Formula & Symmetry & Functional & Result \\
\hline
ZnIn$_6$Sn & C2/m, monoclinic & r2SCAN meta-GGA & Bader volume averaged over Zn sites 19.9 Å³; Bader volume averaged over In sites 25.7 Å³; Bader volume averaged over Sn sites 29.9 Å³ \\
K$_3$Na$_3$MnBr$_8$ & R-3m, rhombohedral & r2SCAN+U+rVV10 & Bader volume averaged over K sites 21.5 Å³; Bader volume averaged over Na sites 9.7 Å³; Bader volume averaged over Mn sites 12.7 Å³; Bader volume averaged over Br sites 42.1 Å³ \\